{"formula": "Ti₄MoN₄", "sg": "I4/m", "xc": "r2SCAN", "density [g/cm³]": 6.10, "energy above competing phases [meV/atom]": 98, "cohesive energy [eV/atom]": 6.46, "states at Fermi level [per eV per atom]": 0.29}
{"formula": "ZrGeTe4", "sg": "Cmc21", "xc": "HSE06+D3", "energy of formation [eV/atom]": -0.6}
{"formula": "antifluorite sodium sulfide", "xc": "r²SCAN+rVV10", "net moment [μB/atom]": 0.0}
{"formula": "Cd₄ZnTe₅", "sg": "R3m", "xc": "HSE06", "volume [Å³/atom]": 34}
{"formula": "HfZr₂N₄", "sg": "Cmcm", "xc": "r²SCAN+rVV10", "energy of formation [eV/atom]": -1.8}
{"formula": "B2 ScZn", "case": "substrate: sapphire(0001)", "xc": "r2SCAN", "strain at the best simple match to sapphire(0001) [%]": 1.0, "strain at the best match to sapphire(0001) that keeps its symmetry [%]": 1.0, "strain at the best simple match to sapphire(0001) that keeps its symmetry [%]": 1, "smallest cell that fits sapphire(0001) within 2% [Å²]": 20}
{"formula": "Y₅Zr₃N₈", "sg": "R3̄m", "xc": "r2SCAN", "phonon-limited resistivity at 300 K along the best direction in r2SCAN [μΩ cm]": 14.77}
{"formula": "TaPt₆Zn", "sg": "P4/mmm", "xc": "r2SCAN", "calculated band gap [eV]": 0.0}
{"formula": "mitrofanovite Pt3Te4", "sg": "R-3m", "xc": "r2SCAN", "resistivity at 300 K of a square wire 8 nm wide in r2SCAN [μΩ cm]": 32.5}
{"formula": "K₂Sb₄O₁₁", "sg": "C2/m", "case": "gap: own, wavelength: 589, thickness: 500", "xc": "r²SCAN with independent particles and r²SCANh's gap, where absorption reaches 1 per μm", "remark": "0.52 eV above the gap", "photon energy at which absorption reaches 1 per μm [eV]": 4.36}
{"formula": "K₂Mg₃SiP₄", "sg": "Ibam", "xc": "HSE06", "calculated band gap [eV]": 2.3}
{"formula": "Zn2PN3", "sg": "Cmc21", "xc": "r²SCAN+rVV10, at 300 K with vibrations", "volume at 300 K with vibrations by r2SCAN [Å³ per atom]": 10.47}